First-principles data

According to r2SCAN+DMFT on the frontier bands at 600 K, paramagnetic, CaMoO3 in Pbcm (bands: r2scan, kelvin: 600) has a band gap in the paramagnetic state (frontier-band DMFT) of 0.0 eV and a long-lived local moment along one axis from paramagnetic DMFT on the frontier bands of 0.9 μ_B. At the r2SCAN+DMFT on the frontier bands at 600 K, paramagnetic level, La2MgMoO6 (lanthanum magnesium molybdenum oxide) in P21/c (bands: r2scan, kelvin: 600) shows a band gap in the paramagnetic state (frontier-band DMFT) of 2.2 eV and a long-lived local moment along one axis from paramagnetic DMFT on the frontier bands of 2 μ_B. According to r2SCAN+DMFT on the frontier bands at 600 K, paramagnetic, CaNbSe3 (calcium niobium selenide) in R-3 (bands: r2scan, kelvin: 600) has a band gap in the paramagnetic state (frontier-band DMFT) of 0.0 eV and a long-lived local moment along one axis from paramagnetic DMFT on the frontier bands of 0.8 μ_B. According to r2SCAN+DMFT on the frontier bands at 600 K, paramagnetic, Ba3Mo2O7 (barium molybdenum oxide) in I4/mmm (bands: r2scan, kelvin: 600) has a band gap in the paramagnetic state (frontier-band DMFT) of 0.0 eV and a long-lived local moment along one axis from paramagnetic DMFT on the frontier bands of 0.7 μ_B.